Computed values

formula	case	theory	remark	0 K thermochemical limit for the reaction [eV]
gas-phase dissociative electron attachment e⁻ + Ru(chd)(CO) → Ru(chd)⁻ + CO	chd: 1,3-cyclohexadiene	PBE0-D3(BJ)//ωB97X-D3(BJ)	not checked against measurements	2.06
the gas-phase dissociative ionization e⁻ + Ta(tBu)Cl4 → TaCl4⁺ + tBu + 2 e⁻	-	B2GP-PLYP-D3(BJ)//ωB97X-D3(BJ)	not checked against measurements	9.11
gas-phase ion-pair formation e⁻ + SiCl2(OMe) → SiCl2⁻ + OCH3⁺ (rearranged) + e⁻	-	CCSD(T)//ωB97X-D3(BJ)	not checked against measurements	9.04
ionizing electron–Ru(PF3)2 collision producing Ru(PF3) + PF3⁺ + 2e in the gas phase	-	ωB97M-V//ωB97X-D3(BJ)	not checked against measurements; a ground state's spin is unsure	12.92